Simulation summary

| compound | space group | functional | remark | result |
|---|---|---|---|---|
| Rh4Ni | C2/m | r2SCAN meta-GGA | doubtful | polycrystalline shear modulus in the Voigt-Reuss-Hill approximation 146.8 GPa; Young's modulus (Voigt–Reuss–Hill average) 371.1 GPa; Voigt-Reuss-Hill Poisson ratio ν_VRH 0.264; polycrystalline longitudinal sound velocity 6.223 km/s; polycrystalline shear wave velocity 3.525 km/s; Debye temperature derived from elastic moduli 493.5 K |
| TiVSn | I4/mmm | PET-MAD-S 1.6 (machine-learned potential) | - | polycrystalline shear modulus in the Voigt-Reuss-Hill approximation 44.66 GPa; Young's modulus (Voigt–Reuss–Hill average) 118.2 GPa; C11 126.7 GPa; C12 108.8 GPa; C13 78.64 GPa; C33 230.2 GPa |
| monoclinic CdSrCa3O5 (cadmium strontium calcium oxide) | Cm | SevenNet-l3i5 (machine-learned potential) | - | polycrystalline shear modulus in the Voigt-Reuss-Hill approximation 56.49 GPa; Young's modulus (Voigt–Reuss–Hill average) 142.1 GPa; max. Γ phonon freq. (computed cell) 442.7 cm^-1; alloy formation enthalpy from the C2/m parent compounds CdSr4O5 and CdCa4O5 14.08 meV/atom; Voigt-Reuss-Hill Poisson ratio ν_VRH 0.258; polycrystalline longitudinal sound velocity 6.197 km/s |
| monoclinic Pd7Cu5 intermetallic | C2/m | MEAM (force field) | - | polycrystalline shear modulus in the Voigt-Reuss-Hill approximation 37.71 GPa; Young's modulus (Voigt–Reuss–Hill average) 105.0 GPa; Voigt-Reuss-Hill Poisson ratio ν_VRH 0.393; polycrystalline longitudinal sound velocity 4.348 km/s; polycrystalline shear wave velocity 1.828 km/s; Debye temperature derived from elastic moduli 261.5 K |
| tetragonal Ti5RhPd4 intermetallic | P4/mmm | PET-OMat-S (machine-learned potential) | - | polycrystalline shear modulus in the Voigt-Reuss-Hill approximation 48.78 GPa; Young's modulus (Voigt–Reuss–Hill average) 132.1 GPa; C11 203.0 GPa; C12 110.7 GPa; C13 125.8 GPa; C33 234.1 GPa |
| TiMoC | I41md | PET-OMat-S (machine-learned potential) | - | polycrystalline shear modulus in the Voigt-Reuss-Hill approximation 52.89 GPa; Young's modulus (Voigt–Reuss–Hill average) 145.7 GPa; C11 408.6 GPa; C12 134.8 GPa; C13 121.1 GPa; C33 257.0 GPa |
| monoclinic MgHgCd6S4Se4 | Pm | PET-MAD-S 1.6 (machine-learned potential) | - | polycrystalline shear modulus in the Voigt-Reuss-Hill approximation 15.01 GPa; Young's modulus (Voigt–Reuss–Hill average) 41.16 GPa; max. Γ phonon freq. (computed cell) 349.8 cm^-1; alloy formation enthalpy from the R3m parent compounds HgCd3S2Se2 and MgCd3S2Se2 1.104 meV/atom; Voigt-Reuss-Hill Poisson ratio ν_VRH 0.371; polycrystalline longitudinal sound velocity 3.755 km/s |
| NbNi3 | P63/mmc | PET-OMat-S (machine-learned potential) | - | polycrystalline shear modulus in the Voigt-Reuss-Hill approximation 82.94 GPa; Young's modulus (Voigt–Reuss–Hill average) 220.4 GPa; C11 342.9 GPa; C12 166.7 GPa; C13 140.0 GPa; C33 348.3 GPa |